DFT results

[r²SCAN] amorphous InGaZnO4 of low density (4.75 g/cm³), O atom (bonded to 2 In and 1 Ga at 1.82 to 2.18 Å), defect-free, quenched sample 1 (remark: such values missed their lab check; a learned potential made the glass): quadrupole coupling C_Q of ¹⁷O = 4.39 MHz, field-gradient asymmetry η = 0.31